amorphous SiO2 with 4.1×10¹⁴ OH/cm², tricarbonyl(1,3-cyclohexadiene)ruthenium adsorbed on a full inhibitor layer of bis(dimethylamino)dimethylsilane (bound by SiMe2(NMe2)2 + H* → SiC4H12N* + C2H7N; 2.1 per nm²), less one molecule per cell,, lateral cell area 1.45 nm², under 10 Pa of gas; transition-state theory on rev-vdW-DF2//r²SCAN+rVV10 (remark: not checked against measurements; one patch of a glass that a learned potential made; the reference layer relaxed to a lower form; the slab has a lower form; with estimated vibrations); log10 of the equilibrium site occupancy (fraction of sites) by the intact molecule at 250 °C, neglecting reactions: -8.9
amorphous In-Ga-Zn oxide (In:Ga:Zn = 1:1:4), Zn atom (neighbours O at 1.94, 1.99 and 2.01 Å; H at 1.67 Å; nearest metal Zn at 2.76 Å; 1.67 Å from the defect) at interstitial H (charge -1; as H on metal; nearest metals Zn at 1.7 Å, Zn at 1.7 Å, In at 2.8 Å, Ga at 3.0 Å and Zn at 3.4 Å); r²SCAN ΔSCF (remark: not checked against measurements; a learned potential made the glass; usually not the lowest form at this charge; without the cell's charged background, about 0.2 eV higher per unit of positive charge); Zn 2p XPS binding energy shift vs. the mean over Zn atoms in the defect-free film: 0.03 eV
amorphous InGaZnO4 (cooled at 270 K/ps), O atom (neighbours Ga at 1.81 Å (which has 3 O), Zn at 2.00 Å (4 O), In at 2.07 Å (6 O); 2.91 Å from the defect) at interstitial H (charge -1; as H on metal; nearest metals Ga at 1.6 Å, Zn at 3.0 Å, In at 3.0 Å, Zn at 3.1 Å and Ga at 3.2 Å); LAK ΔSCF on r²SCAN geometries (remark: not checked against measurements; a learned potential made the glass; usually not the lowest form at this charge; includes a lasting rearrangement of the glass; without the cell's charged background, about 0.2 eV higher per unit of positive charge); O 1s XPS binding energy shift vs. the mean over O atoms in the defect-free film: -0.16 eV
aniline adsorbed on fluorinated monoclinic HfO2(-111), with 18.3 F per nm², molecularly adsorbed at 0.76 per nm²; r²SCAN+rVV10 (remark: the surface is metastable, as it has a lower form; a bond of the surface opens); closest bonding distance of adsorbate N to surface Hf: 2.36 Å; shortest N-H···F hydrogen bond length, from adsorbate H to acceptor F: 2.02 Å; maximum adsorption-induced C–N bond length change: 0.065 Å; maximum adsorption-induced N–H bond length change: 0.017 Å; largest-magnitude change in C-C bond length on adsorption (signed): -0.010 Å
gas-phase dissociation WPhF5 → WF5 + Ph; ωB97M-V//ωB97X-D3(BJ) (remark: not checked against measurements); D_0: 2.38 eV
monoclinic Al7ScN8 (Cm), Ba_{Sc}, ordered alloy; r²SCAN with HSE06 band edges (remark: a further charge may be stable; this method missed its lab check); maximum stable charge state, q_max: 2 e; minimum stable charge state: -1 e
H/Si(110) (H-capped everywhere but the reacting site), band of the antisymmetric Si-H stretch of SiH3 bonded to Si (one mode per cell) at the reacting site after the step Si2H6(g) → Si2H5* + H* (at two bonded surface atoms (bare Si and bare Si)), 1.3 nm² supercell; r²SCAN+rVV10 (remark: the product may have lower forms); bond length averaged over the stretching bonds: 1.483 Å; k∥ (Cartesian, interatomic, along the bond): 16.8 eV/Å²
Al guest atoms at the symmetric (11-23)[1-100] tilt boundary of hcp Ru, substitutional at Ru site, 1.21 solute atoms/nm²; LAK + Landauer transport (remark: the same calculation in r2SCAN missed its lab check on pure metals' clean boundaries; may not be converged); excess specific resistance relative to the clean boundary: -0.011 fΩ m²; Sharvin-corrected specific resistance: 0.646 fΩ m²; mean probability of electron backscattering at the interface: 53.0 %; Landauer conductance per unit area: 0.8215 ×10¹⁵ S/m²
pristine Rh(111), C atom (bonded to 3 H and N; one of 9 alike) of intact adsorbed Ta(NMe2)5, coverage 1.01 × 10¹⁴ cm⁻²; r²SCAN on r²SCAN+rVV10 geometries (remark: at best metastable, as a reacted form is lower; the hole is probably overscreened in this small cell; a charge-transfer final state, so the main line may lie higher); net Bader charge of the core-ionized carbon atom, core-hole charge included: -0.75 e; Bader electron gain ΔN of the adsorbate in response to core ionization (overestimates the transferred charge): 0.74
gaseous Au(C2H4), name: (ethylene)gold; ωB97M-V//ωB97X-D3(BJ) (remark: not checked against measurements); IP_vert: 6.88 eV; ionization energy (adiabatic): 6.65 eV; vertical electron affinity: 0.70 eV
pristine W(110), C atom (in C4H10AlO; bonded to 3 H and Al) of reacted AlMe2(OiPr) (split into C4H10AlO (on W) and CH3 (on W)), coverage 0.88 × 10¹⁴ cm⁻²; RPBE ΔSCF on r²SCAN+rVV10 geometries (remark: its lab check passed, but had no case like this; other products may be lower; a charge-transfer final state, so the main line may lie higher); C 1s core-level binding energy relative to EF (calibrated against one experimental peak): 283.74 eV
Al2O3 (bulk) (R-3c), etch reaction 1/2 Al2O3(s) + 3 Hhfac(g) → Al(hfac)3(g) + 1.5 H2O(g); r²SCAN+rVV10; energy of the overall reaction per atom removed: -0.64 eV
pristine Ir(111), reacted SiMeCl3 (split into CH3Cl2Si (on Ir) and Cl (on Ir)), coverage 0.98 × 10¹⁴ cm⁻²; r²SCAN on r²SCAN+rVV10 geometries (remark: other products may be lower); work function after adsorption: 5.12 eV
the reaction CNH* → NH* + C* on Si-terminated hexagonal MoSi2(10-11); RPBE//rev-vdW-DF2 (remark: not checked against measurements); energy change of the surface reaction, each species adsorbed on its own: -0.61 eV
the first transition state in the aqueous cleavage of the Si-N bond of Si(NH2)F2-NHSiH3 (a cluster model of silicon nitride) by F⁻, 3 further explicit waters, etchant at 1 mol/L, associative path; at this point: Si-O forms; B3LYP-D4/C-PCM; interatomic distance r(Si-N) for the bond to the departing group: 1.694 Å; imaginary-mode frequency νi (magnitude): 41 cm⁻¹; incipient Si–O bond length: 2.533 Å; angle between the incoming and leaving groups at the reaction center: 81 degrees
non-crystalline In–Ga–Zn oxide with [In]:[Ga]:[Zn] = 1:3:2, O atom (bonded to 4 Zn at 1.93 to 2.05 Å), melt-quench model no. 2, without defects; DFT (r2SCAN) (remark: such values missed their lab check; a learned potential made the glass); ¹⁷O NMR quadrupolar coupling parameter C_Q: -1.98 MHz; electric field gradient asymmetry parameter: 0.43